Task: estimate the DFT (PBEsol) result for Al4Co8Nb3Ti (Pm-3m, #221).
Answer: energy of mixing from TiCo2Al and NbCo2Al in the Fm-3m structure 4.095 meV/atom

Task: estimate the AM05 result for Al2Co4NbTi (P4/mmm, #123) (remark: doubtful: it includes the strain energy of another functional's geometry).
Answer: energy of mixing from TiCo2Al and NbCo2Al in the Fm-3m structure 3.770 meV/atom